DFT results

- an O vacancy near the interface of amorphous Al2O3 on β-Ga2O3(-201), 3.7 Å into the amorphous Al2O3 from interface 1, at a site bonded to 3 Al: HISS (remark: one site in one model; a metastable level in HSE06; the same calculation in HSE06 missed its lab check) E(+1/0) − EV(β-Ga2O3) 4.94 eV